Computed values

formula	symmetry	method	result
tetragonal WFe₂(101) surface	I4/mmm, no. 139	r2SCAN	work function 4.37 eV
rhombohedral Sc₃AlO₆(112̄0) surface	R3̄, no. 148	r2SCAN	specific surface energy 1.65 J/m2